DFT results

Q: What does DFT (PBEsol) give for the TlSbO₄ (100) surface (space group No. 65) (film 6.9 angstroms in thickness)?
A: The vacuum work function is 7.31 eV.

Q: What does vdW-DF2 give for a neutral Y-on-Al antisite (site 2 of 3) in CaY2Al9 (space group R-3m) (48-atom cell, from the pure elements)?
A: The formation energy E_f is 0.07 eV.

Task: estimate the PET-OMat-S+D3(BJ) (machine-learned potential) result for InAlScYN₄ (space group No. 10).
Answer: ΔH_f -1.23 eV/atom

Task: estimate the DFT (r2SCAN) result for the neutral Cu interstitial in alpha-WP₂ (36-site supercell).
Answer: displacement d_max of the most displaced host atom 0.274 angstrom

Q: What does DFT (r2SCAN) give for S at the C position (6-fold site) in VNb₂CN₂ (space group No. 156) (1 of 8 replaced)?
A: The substitutional energy is 1.44 eV.

Q: What does DFT (r2SCAN) give for AlNa₂BS₄ (space group No. 5)?
A: The volume per atom is 19.4 Å³/atom.

Task: estimate the BLYP result for Cl at the O position in MnBaCO₃F₂ (space group No. 176) (1 of 18 replaced) (remark: doubtful: it includes the strain energy of another functional's geometry).
Answer: substitutional energy 4.39 eV

Task: estimate the HISS result for the Au₂InSb (110) surface (space group No. 123) (film 5.6 angstroms in thickness).
Answer: vacuum work function 4.44 eV

Task: estimate the SCAN result for vanadium at the Ti position in TiScSi (space group No. 129) (1 of 8 replaced).
Answer: average DOS within approximately ±0.4 eV of the Fermi level 0.805 states/eV per atom

Q: What does DFT (PBEsol) give for AuRb₂Br₄ (space group No. 123)?
A: The average DOS within approximately ±0.4 eV of the Fermi level is 0.305 states/eV per atom, the polycrystalline shear modulus in the Voigt-Reuss-Hill approximation is 6.24 GPa, the isotropic Young's modulus in the Voigt–Reuss–Hill (VRH) scheme is 15.79 GPa, the C11 is 18.94 GPa, the C12 is 8.03 GPa and the C13 is 7.06 GPa.

Q: What does DFT (r2SCAN) give for Pb at the Ga position (next to 4 P) in Al₄Ga₃P₆As (space group No. 160) (1 of 9 replaced)?
A: The lattice constant a is 3.916 angstrom, the unit cell dimension c is 67.03 angstrom, the ⟨d⟩ from the doped site to its 4 NNs is 2.675 angstrom and the volumetric strain based on volume per atom is 2.078 %.

Q: What does DFT (PBEsol) give for Cr at the Si position in zircon-type ZrSiO₄ (1 of 8 replaced)?
A: The computed electronic gap between occupied and empty levels is 1.026 eV.

Task: estimate the hybrid DFT (HSE06) result for Sn₅Si₄Ge (space group No. 8) (remark: doubtful: it includes the strain energy of another functional's geometry).
Answer: ΔH_f 0.14 eV/atom

Task: estimate the DFT (r2SCAN) result for a slab model of the (001) surface of LaCa₄Se₅ (approx. thickness: 15 Å, orientation: {100} (parent cubic basis), substitution: Mg for outermost Ca).
Answer: vacuum work function 3.56 eV

Task: estimate the DFT (r2SCAN) result for the TaLi₃O₄ (010) surface (space group No. 12) (film 4.6 angstroms in thickness).
Answer: E_vac − E_VBM 5.98 eV

Q: What does hybrid DFT (HSE06) give for a (0001) film of TaRh3 (about 11 Å thick, with Co for the outermost Rh)?
A: The average DOS within approximately ±0.2 eV of the Fermi level is 0.373 states/eV per atom, the spin polarization ratio near the Fermi energy is -57.59 % and the largest on-site spin moment is 1.997 μ_B.

Q: What does DFT (PBEsol) give for the (110) surface of V3W (space group Fm-3m) (8.5 Å film)?
A: The vacuum work function is 4.84 eV.

Task: estimate the DFT (r2SCAN) result for the CsBr₃ (010) surface (space group No. 62) (film 9.8 angstroms in thickness).
Answer: EA 3.84 eV

Q: What does hybrid DFT (HSE06) give for KGeF2Cl (space group P21/m)?
A: The ΔH_f is -2.15 eV/atom.

Task: estimate the HSE06+D3 result for a freestanding sheet of SnHf₂Se₆ (space group No. 162) (1-layer).
Answer: computed band gap 0.88 eV

Task: estimate the DFT-LDA result for Li at the Zn position in ZnSnCdO₃ (space group No. 11) (1 of 4 replaced) (remark: doubtful: it includes the strain energy of another functional's geometry).
Answer: substitutional energy -0.45 eV

Task: estimate the DFT-LDA result for a neutral Cl vacancy (next to 3 Cd) in a sheet of MgCd2Cl6 (27-atom cell, from the pure elements) (remark: doubtful: it includes the strain energy of another functional's geometry).
Answer: formation energy E_f 3.68 eV

Task: estimate the DFT (PBEsol) result for the PdBaS₂ (110) surface (space group No. 63) (film 5.7 angstroms in thickness).
Answer: surface formation energy 0.38 J/m^2

Q: What does DFT (r2SCAN) give for Ta at the vanadium position in V₄NbZr (space group No. 216) (1 of 16 replaced)?
A: The substitutional energy is 0.09 eV.